First-principles data

We ran DFT-PBEsol on the band of the Si-N stretch of NH2 bonded to Si (mixed with the motion of the slab's own bonds; one mode per cell) at the reacting site after the step N-H* + MoO2Cl2 → N-MoO2Cl* + HCl on Si(100)-(2×1):H,NH₂ (one of each per dimer, NH₂ at the same end of every dimer in a row) (1.2 nm² cell) (remark: not checked against measurements; the product may have lower forms; rough, from few k-points) and found that its per-cell infrared absorption intensity summed over x and y in the surface plane is 13 km/mol.

We ran DFT-PBEsol on the band of the bend of OH bonded to Si (the highest in wavenumber of 3 such; one mode per cell) at the reacting site before the step Hf-O-H* + ZrCl4 → Hf-O-ZrCl3* + HCl (earlier: HfCl4 binds at O-H and loses Cl as HCl, then H2O replaces the grafted group's Cl with OH, releasing HCl (three times)) on OH-terminated α-cristobalite SiO₂(101) with 4.9 single Si-OH groups per nm² (1.6 nm² cell) (remark: not checked against measurements) and found that its IR intensity per cell with the field normal to the surface is 27 km/mol.